Simulation summary

When tetragonal tantalum arsenide (TaAs) (space group I4_1md) is calculated with DFT-r2SCAN, the mass density is 12.23 g/cm^3 and the DOS at EF is 0.04 per eV per atom. We ran DFT-PBEsol on rhombohedral Ag3Ca2Mg (space group R-3m) and found that its ρph(300 K) along the most conductive axis is 9.11 micro-ohm cm, its ρ_max/ρ_min over crystal directions is 1.17, its ρph(77 K) from Ziman's resistivity formula is 1.94 micro-ohm cm, its phonon-limited (1/ρ)(dρ/dT) at T = 300 K is 0.35 % per K, its electron mean free time in the Drude model at 300 K is 16.5 fs and its DFT-PBEsol intraband plasma frequency is 5.42 eV. We ran r2SCAN+rVV10 on SbSeBr (space group F-43m) and found that its mean atomic volume is 31.2 Å^3/atom. When C15 Ni2Y is calculated with DFT-r2SCAN, the photon-energy span of the hyperbolic band is 0.00 eV, the C* value in CIELAB colour space is 8, the L* is 83, the CIELAB a* is -1, the CIELAB b* is 8 and the lowest plasma energy Ep over electric-field directions is 3.02 eV.